Formula & Symmetry & Case & Method & Median free path (heat carriers) [nm] & Median speed (heat carriers) [km/s] & Median lifetime (heat carriers) [ps] \\
\hline
tetragonal MgZnGeO4 & P4122 & evaluated at temperature T = 300 K & DFT (r2SCAN) & 140 & 4.2 & 27 \\